Compound & Functional & Remark & Substitution energy (Ta taken from solid Ta, Mo returned to solid Mo) [eV] & Segregation energy (from the like site 4.6 Å deep, negative if this site is favored) [eV] \\
\hline
Ta in place of one Mo atom 1.4 Å below the Mo(100) surface & rev-vdW-DF2 & this method missed its lab check on pure metals & -0.30 & 0.03 \\